Simulation summary

| Compound | Case | Functional | Remark | C_Q (e²qQ/h) of ⁶⁷Zn [MHz] | EFG tensor asymmetry |
|---|---|---|---|---|---|
| a-InGaZnO4 cooled at a rate of 3 × 10¹² K/s | Zn atom (neighbours O at 1.90, 1.98 and 2.04 Å; H at 1.74 Å; nearest metal Ga at 2.85 Å; 1.74 Å from the defect) at an O vacancy holding one H (charge +1; as H on metal; the missing O was bonded to 2 In and 1 Zn; nearest metals Zn at 1.8 Å, In at 2.1 Å, In at 2.1 Å, Ga at 3.3 Å and Zn at 3.5 Å) | HSE06 on r2SCAN geometries | such values missed their lab check; a learned potential made the glass | 24.8 | 0.65 |